Computed values

At the DD-PBE0 level, fluorine substituting for oxygen in amorphous InGaZnO4 with a low density of 5.24 g/cm³ (on O site, pre-defect bond distances to Zn/In/In = 2.00/2.04/2.05 Å) (remark: a learned potential made the glass; not checked against measurements; one site in one model) shows a (+/−) CTL below the CBM of -0.03 eV.